Computed values

Ru2VGa (Cmcm)
functional: DFT (r2SCAN)
volumetric mass density: 10.04 g/cc
cohesive energy per atom: 5.55 eV atom⁻¹
total density of states (TDOS) at E_F: 0.135 per eV per atom

K2(IO3)(NO3) (R3)
functional: DFT (r2SCAN)
high-frequency relative permittivity: 2.42
lowest optical phonon frequency at Γ: 64 1/cm
wavenumber of the highest vibrational mode at the Brillouin zone center with TO–LO splitting: 1421 1/cm
mean wavenumber of the polar vibrational modes: 99 1/cm

Mg5Hg4Sb (P4/mmm)
functional: DFT (PBEsol)
volumetric mass density: 8.27 g/cc
total density of states (TDOS) at E_F: 0.33 per eV per atom

2H-tin disulfide (P-3m1)
functional: a calculation of effective masses (r2SCAN on HSE06+D3's structure, without spin-orbit coupling)
smallest principal effective mass of holes: 0.31 m_e
maximum eigenvalue of the hole effective-mass tensor: 4.14 m_e
energy separation to the next band at the valence band maximum: 0.61 eV
minimum interband spacing to the next-higher band over near-edge electron states: 3.14 eV
minimum VB1–VB2 splitting over states near the VBM: 0.21 eV
energy separation between the CBM and the opposite-spin conduction band edge: 0.00 eV

BaCdTiSe4 (I-4)
functional: DFT (r2SCAN)
atomic volume: 30.8 A^3/atom

zirconium carbosulfide MAX phase
functional: DFT (r2SCAN)
magnetic moment per atom: 0.00 μB per atom

scandium oxyhydroxide (Cmc21)
functional: a switching path (energies and Berry phases in r2SCAN+D4)
intrinsic coercive electric field E_c: 46.2 MV/cm

Sc2TcAl (Fm-3m)
functional: linear response in PBEsol
λ: 0.33